Calculated properties

| Crystal | Symmetry | System | Theory | Remark | Electron affinity χ [eV] |
|---|---|---|---|---|---|
| Ba3F3N | P21/m | (001) slab, F termination above Ba, from the bulk band edges | r2SCAN | - | 0.31 |
| MnF5 | P21 | (001) surface, ending in half a plane of F over F, Mn, half a plane of F and F, from the bulk band edges | HSE06 | The electron affinity lies outside the usual range, so it may be wrong | 9.26 |
| InO5SrTa | C2/c | (110) slab, O termination above SrIn, O and O, from the bulk band edges | HSE06 | - | 2.38 |
| orthorhombic CaCsI3 | Pnma | (100) slab, 2 I termination above Cs, from the bulk band edges | r2SCAN+rVV10 | - | 2.61 |
| O8P2SrTi | C2/c | (20-1) slab, a half-occupied layer of SrO2 termination above 2 O, from the bulk band edges | r2SCAN | - | 4.84 |
| C12H10N2O4SZn | C2/c | (001) slab, O termination above O and ZnS, from the bulk band edges | r2SCAN+rVV10 | - | 5.13 |
| ordered Sn0.5Ge0.5Te | Pm | (010) slab, a half-occupied layer of GeTe termination above SnTe, from the bulk band edges | HSE06 | - | 4.10 |
| K3OCl | Pnma | (100) surface, ending in 2 K over Cl, from the bulk band edges | HSE06 | The ionisation energy lies outside the usual range, so it may be wrong | -0.39 |
| Se4Y2Zn spinel | - | (111) slab, a half-occupied layer of Y termination above Zn, from the bulk band edges | r2SCAN+rVV10 | - | 4.05 |
| CrCs2F10H4 | P21/c | (011) slab, HF (out of CsH2F) termination above HF2, CsH (out of CsH2F) and F, from the bulk band edges | r2SCAN+U | - | 6.73 |
| chalcopyrite-type CuN2P | - | (102) slab, N termination above Cu2P2N2, from the bulk band edges | r2SCAN | - | 3.43 |
| Ba3OSb2 | Pbam | (110) slab, Ba termination above O, from the bulk band edges | r2SCAN+rVV10 | - | 2.85 |